First-principles data

MgZr4Rh5 in P4/mmm, No. 123 / SevenNet-0 (machine-learned potential) (remark: doubtful: it relaxed to a cell whose proportions differ from the given one's by over 8%; without LO-TO splitting) / highest Γ-point phonon frequency 264 1/cm
Mg4Pd5Au in P4/mmm, No. 123 / PET-MAD-S 1.6 (machine-learned potential) (remark: without LO-TO splitting) / highest Γ-point phonon frequency 306 1/cm
SrCrNiP2 in I-4m2, No. 119 / r2SCAN (remark: without LO-TO splitting) / highest Γ-point phonon frequency 420 1/cm
V2AuS4 in Imm2, No. 44 / PET-OMAD-S (machine-learned potential) (remark: without LO-TO splitting) / highest Γ-point phonon frequency 511 1/cm
La6In2Al in P-62m, No. 189 / PET-MAD-S 1.6 (machine-learned potential) (remark: without LO-TO splitting) / highest Γ-point phonon frequency 239 1/cm
CdHg2Zn2S5 in R3m, No. 160 / Stillinger-Weber (force field) (remark: without LO-TO splitting) / highest Γ-point phonon frequency 447 1/cm
Rb2NaAs in P6_3/mmc, No. 194 / PBEsol (remark: without LO-TO splitting) / highest Γ-point phonon frequency 149 1/cm
Li2RaSiS4 in I-42m, No. 121 / PET-MAD-S 1.6 (machine-learned potential) (remark: without LO-TO splitting) / highest Γ-point phonon frequency 496 1/cm
GaSn2Bi in I-42d, No. 122 / MACE-MPA-0 (machine-learned potential) (remark: without LO-TO splitting) / highest Γ-point phonon frequency 179 1/cm
RhPCl2 in P3m1, No. 156 / rVV10 (remark: without LO-TO splitting) / highest Γ-point phonon frequency 580 1/cm
Ga2Al5N7 in C2/m / PET-MAD-S 1.6+D3(BJ) (machine-learned potential) (remark: without LO-TO splitting) / highest Γ-point phonon frequency 747 1/cm
MnZnF4 in P21/c / PBEsol (remark: not the ground state; without LO-TO splitting) / highest Γ-point phonon frequency 481 1/cm
Zr3TaC2N2 in R-3m, No. 166 / PBEsol (remark: without LO-TO splitting) / highest Γ-point phonon frequency 657 1/cm
MoMn2Ga in Fm-3m, No. 225 / MACE-MPA-0 (machine-learned potential) (remark: without LO-TO splitting) / highest Γ-point phonon frequency 252 1/cm
LiRaFeF6 in P312, No. 149 / PBEsol (remark: without LO-TO splitting) / highest Γ-point phonon frequency 505 1/cm
La2FeGe4 in Amm2, No. 38 / PBEsol (remark: without LO-TO splitting) / highest Γ-point phonon frequency 312 1/cm
WPt4 in I4/m, No. 87 / PET-MAD-S 1.6 (machine-learned potential) (remark: without LO-TO splitting) / highest Γ-point phonon frequency 174 1/cm
YNi4Sb2 in P4_2/mnm, No. 136 / PET-OMat-S (machine-learned potential) (remark: without LO-TO splitting) / highest Γ-point phonon frequency 242 1/cm
Cs4RhO4 in C2/m, No. 12 / SevenNet-l3i5 (machine-learned potential) (remark: without LO-TO splitting) / highest Γ-point phonon frequency 598 1/cm
Ba3Pd2Ag7 in R-3m, No. 166 / PBEsol (remark: without LO-TO splitting) / highest Γ-point phonon frequency 189 1/cm
InGa3AlSb5 in Cm, No. 8 / PBEsol (remark: without LO-TO splitting) / highest Γ-point phonon frequency 312 1/cm
Fe6SiGe2 in P-62m, No. 189 / PBEsol (remark: without LO-TO splitting) / highest Γ-point phonon frequency 424 1/cm
HgZnS2 in Pmc21 / vdW-DF-C09 (remark: without LO-TO splitting) / highest Γ-point phonon frequency 331 1/cm
Sr5Au4Ge in P4/mmm, No. 123 / MACE-MPA-0 (machine-learned potential) (remark: without LO-TO splitting) / highest Γ-point phonon frequency 130 1/cm